{"formula": "LiIrPb₂O₆", "sg": "R3", "case": "bismuth at the lead position (BiPb) (site 2 of 2), 1 out of 8", "xc": "PBEsol", "substitution energy [eV]": -0.52}
{"formula": "Sn₃Ge₅SeTe₇", "sg": "P1", "case": "phosphorus at the tellurium position (PTe) (site 2 of 7), 1 out of 14", "xc": "LDA", "remark": "doubtful", "substitution energy [eV]": 0.48}
{"formula": "MgZn₅SSe₅", "sg": "Cm", "case": "gallium at the zinc position (GaZn) (site 1 of 5), 1 out of 15", "xc": "PET-OMat-S+D3(BJ) (machine-learned potential)", "substitution energy [eV]": 0.76}
{"formula": "Ba₃SiO₅ (tribarium silicate)", "sg": "I4/mcm", "case": "niobium at the silicon position (NbSi), 1 out of 4", "xc": "LDA", "remark": "doubtful: it includes the strain energy of another functional's geometry", "substitution energy [eV]": 3.67}